{"compound": "tetragonal Ga3VHf4", "space_group": "I4/mcm", "method": "PBEsol", "remark": "without LO-TO splitting", "maximum zone-center phonon frequency (no LO-TO splitting) [1/cm]": 254}